r2SCAN+rVV10 gives the (001) face of Fe4Pd4Ni in I4/mmm, tetragonal (d_slab = 5.4 Å) a work function Φ of 4.49 eV.

HSE06 hybrid DFT gives the (100) face of Sr2GaSbP in P21/m, monoclinic (d_slab = 13.9 Å) a work function Φ of 2.86 eV.

MS-B86bl gives the (100) face of Sc2InN3 in P4/nmm, tetragonal (d_slab = 4.8 Å) (remark: doubtful) a work function Φ of 3.61 eV.

r2SCAN meta-GGA gives the (11-20) face of Ti4InGeC2 in P-6m2, hexagonal (d_slab = 6.2 Å) a work function Φ of 3.38 eV.

optPBE-vdW gives a (110) thin film of Ru2CoCuAl4 (approximately 8 Å thick, with Ir on the outermost Al sites) a work function Φ of 5.39 eV.

DFT-LDA gives the (11-20) face of Zr2GaC in R-3m, rhombohedral (d_slab = 4.9 Å) a work function Φ of 3.65 eV.

DFT (PBEsol) predicts that the (001) face of AuSb in Pnma, orthorhombic (d_slab = 11.2 Å) has a work function Φ of 4.83 eV.

DFT (PBEsol) predicts that the (10-10) surface of Sr3P2 in P-3m1 (4.4 Å film) has a work function Φ of 2.73 eV.

r2SCAN meta-GGA predicts that a (001) thin film of Au2Cu3 (approximately 15 Å thick, with Pd on the outermost Au sites) has a work function Φ of 4.59 eV.

r2SCAN meta-GGA predicts that the (110) face of RuRh2Pt in P4mm, tetragonal (d_slab = 3.8 Å) has a work function Φ of 5.37 eV.

DFT-LDA gives the (001) face of Ta3Al2C in P4132, cubic (d_slab = 3.5 Å) (remark: doubtful) a work function Φ of 3.88 eV.

HSE06 hybrid DFT gives the (11-20) face of Ba2Pt in R-3m, rhombohedral (d_slab = 13.5 Å) a work function Φ of 2.27 eV.

r2SCAN+SOC gives the (101) face of Y5Ru4Ga in P4/mmm, tetragonal (d_slab = 13.3 Å) a work function Φ of 3.54 eV.

AM05 gives a (110) thin film of CaYS2 (film thickness ~11 Å, {100}-oriented with respect to the parent cubic axes) (remark: doubtful) a work function Φ of 1.88 eV.

DFT (PBEsol) gives the (110) face of Rh8Co in I4/mmm, tetragonal (d_slab = 11.3 Å) (remark: not the ground state) a work function Φ of 5.19 eV.

HSE06 hybrid DFT gives the (110) surface of Ag3Cu7 in P4mm (5.8 Å film) a work function Φ of 4.39 eV.

MS-B86bl gives a two-dimensional structure of Hf3TiTe8 in R-3m, rhombohedral (2L) a work function Φ of 4.78 eV.

r2SCAN meta-GGA predicts that the (110) face of Ca2Mg3La in P4/mmm, tetragonal (d_slab = 11.0 Å) has a work function Φ of 3.02 eV.

r2SCAN+D4 gives the (010) face of Sr2Bi2O2Te3 in C2/m, monoclinic (d_slab = 6.4 Å) a work function Φ of 4.02 eV.

r2SCAN+rVV10 gives a two-dimensional structure of TaSSe in R3m, rhombohedral (4L) (remark: doubtful) a work function Φ of 5.90 eV.

HSE06 hybrid DFT predicts that the (110) surface of TiIr4Al5 in P4/mmm (8.3 Å film) has a work function Φ of 4.89 eV.

vdW-DF2 predicts that a (100) thin film of VPd2 (ca. 12 Å thick) has a work function Φ of 4.81 eV.

r2SCAN+SOC predicts that the (110) surface of half-Heusler HfPtPb in F-43m (6.8 Å film) has a work function Φ of 4.43 eV.

r2SCAN+rVV10 gives the (100) face of Zr4CoPt in I422, tetragonal (d_slab = 9.7 Å) a work function Φ of 2.92 eV.

HSE06 hybrid DFT gives the (11-20) surface of SrGa5 in P6/mmm (6.8 Å film) a work function Φ of 3.52 eV.

DFT (PBEsol) predicts that the (110) face of Ti3NbRu4 in P4/mmm, tetragonal (d_slab = 6.5 Å) has a work function Φ of 4.64 eV.

DFT (PBEsol) gives the (101) face of U3Si (triuranium silicide) in I4/mcm, tetragonal (d_slab = 9.7 Å) a work function Φ of 3.61 eV.

r2SCAN meta-GGA predicts that a (001) film of Hf4VC5 (about 11 Å thick ({100} on the underlying cubic axes), with B for the outermost C) has a work function Φ of 4.85 eV.

BLYP predicts that the (100) face of Pt2CuIn in I4/mmm, tetragonal (d_slab = 8.1 Å) has a work function Φ of 4.43 eV.

HSE06 hybrid DFT predicts that the (110) surface of MgTaRuIr in F-43m (11.0 Å film) has a work function Φ of 4.31 eV.

HSE06 hybrid DFT gives a (110) thin film of Zr2NbAg (approximately 7 Å thick, with Cd on the outermost Ag sites) a work function Φ of 4.29 eV.

HSE06 hybrid DFT predicts that the (001) face of Au3Ga2Al in Pmmn, orthorhombic (d_slab = 10.5 Å) has a work function Φ of 4.06 eV.